TiSi2 (space group Cmcm), free-standing 2.25 nm thick (010) film, 16 atomic layers, both faces Si-terminated and cut 1.99 Å above the next Ti layer by r²SCAN (remark: not checked against measurements) => excess energy with respect to bulk at 0 K with diamond-cubic silicon as the reference for surplus atoms 0.151 eV per atom, nominal-area surface energy γ (0 K, excess atoms at the chemical potential of bulk Si in the diamond structure) 1.92 J/m2
diamond(100)-(2×1), with one H on each dimer atom, after adsorbing 15.8 O per nm², reaction H2O(g) → O(surface) + H2(g), 1.01 nm² cell by r²SCAN+rVV10 (remark: this method missed its lab check on metals) => cumulative average reaction energy up to this coverage, starting from zero 0.78 eV
magnesium at the coincidence-lattice interface of ruthenium (0001) with the titanium-terminated (111) face of TiN, one solute atom per 1.01 nm², matched at 16:13 surface cells, rotated by 13.9°, TiN strained by 0.3% and 0.3% by GGA-PBEsol (remark: the same calculation in r2SCAN missed its lab check; an idealized interface, with no sites tried inside the TiN; the conductor would break within itself first) => change in Griffith work of interfacial separation per solute atom (Rice-Wang, negative if embrittling), solute on the TiN fracture surface -0.98 eV
wurtzite gallium nitride, nearest-neighbor F_{i}–B_{Ga} pair, charge 0, spin 1/2, about Cs symmetry, nucleus: Ga with 4 N at 1.90 to 1.94 Å, 1.9 Å from the atom with the most spin, mean of 2 alike by DD-PBE0 on HSE06 geometries => CQ(⁶⁹Ga) -21.4 MHz, net spin within the atom's Voronoi cell -0.004 electrons
clean GaAs(110), etch step PF3(g) → F (on 1 Ga) + PF2 (on 1 As) (PF3 breaking its P-F bond), 1.35 nm² cell by HSE06-D3(BJ)//r²SCAN+rVV10 (remark: not checked against measurements) => adsorption energy E_ads before reaction (negative = exothermic) -0.57 eV, product energy relative to the separated reactants -0.13 eV
hydroxyl-covered wurtzite-type ZnO(0001) bearing 5.6 bridge-bonded OH groups per square nanometer, surface O atom (bonded to Zn, and to Zr of the adsorbate; 0.6 Å above the adsorbate-free surface's top heavy atom) beside the adsorbed product of the step O-H* + ZrCp(NMe2)3 → O-Zr(C5H5)(NMe2)2* + HNMe2, coverage 0.92 per nm² by r²SCAN+rVV10 (remark: the slab has an unscreened polarization field; the product may have lower forms) => bonded O–Zn distance 1.90 angstrom, substrate–adsorbate bond distance d(O–Zr) 1.87 angstrom
TaN(001)/a-HfO2/TaN(001) (+4.8 O/nm²), H on O's site (1.9 Å into the amorphous HfO2 from the electrode's outer plane; nearest its centre are H at 0.0 Å, Ta at 1.9 Å and Hf at 2.0 Å) in a stack by PBEsol on r²SCAN geometries (remark: atoms' shifts narrowly missed their lab check; one small model of the interface; the stack has a lower, rebuilt form; includes a wider rearrangement of the stack; atoms move off their sites) => defect-induced Ta 4f BE shift in the initial-state approximation (one atom, 3.2 Å from the defect center) -0.17 eV, defect-induced O 1s BE shift in the initial-state approximation (one atom, 3.3 Å from the defect center) -0.09 eV, defect-induced Ta 4f BE shift in the initial-state approximation (one atom, 3.3 Å from the defect center) 0.03 eV, defect-induced N 1s BE shift in the initial-state approximation (one atom, 3.4 Å from the defect center) -0.11 eV
α-arsenic triselenide, I_{Se}, on the 4e site with 2 As neighbours at a mean 2.43 Å by r²SCAN+rVV10 => unpaired electron count at charge +1 0.0, unpaired electron count at charge 0 1, I site-projected magnetic moment inside the PAW augmentation sphere, defect charge 0 0.06 μB